Calculated properties

Formula & Space group & System & Method & Remark & Result & measured \\
\hline
SnO$_{2}$ & P1, no. 1 & - & mTASK & - & theoretical smallest direct gap 4.159 eV & SnO2 (P42/mnm): band gap 3.6 eV (n-type) \\
ordered Mg$_{0.75}$Hg$_{0.25}$O & Cmmm, no. 65 & - & SevenNet-l3i5 (machine-learned potential) & - & bulk modulus 152 GPa & - \\
Si$_{3}$P$_{4}$ & P31c, no. 159 & - & N12 & - & cell volume per atom 19.5 Å^3/atom & - \\
GdAgO$_{2}$ & R$\bar{3}$m, no. 166 & - & SOGGA & - & theoretical electronic band gap 2.33 eV & - \\
YTiPO & P4/nmm & on the lattice of YRuPO & PBEsol+DMFT & - & maximum long-time d-shell magnetic moment in the paramagnetic phase 0.154 Bohr magnetons; max. instantaneous d moment 1.615 Bohr magnetons; ratio of the quasiparticle effective mass to the band mass 1.192 & - \\
ordered Sn$_{0.75}$Ge$_{0.25}$Te & Pm, no. 6 & - & r²SCAN+rVV10 & - & cell volume per atom 31.3 Å^3/atom & - \\
TiTa2C2 & Immm & - & DFT (PBEsol) & doubtful: it relaxed to a cell whose proportions differ from the given one's by over 8% & DOS near E$_{F}$ (about ±0.4 eV) 0.468 states/eV per atom & - \\
HfNbAsP & P$\bar{6}$m2, no. 187 & - & MACE-MPA-0 (machine-learned potential) & without LO-TO splitting & top zone-centre optical mode 356 cm^-1 & - \\
W$_{4}$MoC$_{4}$ & I4/m, no. 87 & - & hybrid DFT (HSE06) & - & heat of formation 0.15 eV/atom & - \\
HfTe & I4$_{1}$md, no. 109 & [110]–[001] shear strain: +6.75% & LDA+SOC & - & lowest Γ-point phonon frequency excluding acoustic modes (imaginary reported as negative) 96.39 cm^-1 & - \\
Zr$_{2}$InN & R$\bar{3}$m, no. 166 & - & rev-vdW-DF2 & - & heat of formation -1.19 eV/atom & - \\
Mo2S3Te & Pm & - & rev-vdW-DF2 & - & m$_{h}$* (harmonic average over directions) 1.024 mₑ & - \\
Hf$_{2}$TiRh & P4/mmm, no. 123 & keeping the Hf$_{2}$ZrRh lattice & r²SCAN-L & doubtful & average Fermi velocity 2.446 10⁵ m/s & - \\
SrLa$_{2}$Al$_{2}$ & Cmmm, no. 65 & - & vdW-DF-C09 & - & cell volume per atom 32.4 Å^3/atom & - \\
BaSrB$_{2}$Se$_{5}$ & P1, no. 1 & - & DFT (r2SCAN) & - & static ε$_{r}$ 8.4 & - \\
Be$_{2}$GePbP$_{4}$ & I$\bar{4}$, no. 82 & - & hybrid DFT (HSE06) & - & D$_{calc}$ 4.617 g/cm^3; mean NN distance 2.244 Å; lattice parameter a 5.321 Å; unit-cell parameter c 10.71 Å; average of the 4 shortest interatomic distances from the Pb site 2.559 Å & - \\